Computed values

When a neutral O vacancy in stishovite (SiO2) (space group P42/mnm) (24-atom cell, Si-rich) is calculated with PBE (remark: doubtful: it includes the strain energy of another functional's geometry), the formation enthalpy is 2.26 eV. When Al_B⁰ in AlBN₂ (space group P-4m2, No. 115) (vs. pure elements, 32 atoms/cell) is calculated with MACE-MPA-0 (machine-learned potential), the formation enthalpy is -0.85 eV. We ran MACE-MPA-0+D3(BJ) (machine-learned potential) on V_Se⁰ (site 2 of 2) in Sn₄S₅Se₃ (space group Cm, No. 8) (vs. pure elements, 24 atoms/cell) and found that its formation enthalpy is 1.63 eV. When Te_Pb⁰ in PbZnSeTe (space group R3m, No. 160) (vs. pure elements, 28 atoms/cell) is calculated with PET-MAD-S 1.6+D3(BJ) (machine-learned potential), the formation enthalpy is 1.63 eV.